Computed values

formula, space group, case, theory, result
PtSbSe, #156, -, r²SCAN, lattice constant a 3.912 Å; lattice constant c 4.990 Å; density 9.936 g/cm³; mean distance to the nearest neighbour 2.621 Å; shortest distance between two atoms 2.614 Å
TaNbAu2, Cmm2, "(010) surface, 6.3 Å film", GGA-PBEsol, surface energy 2.02 J/m²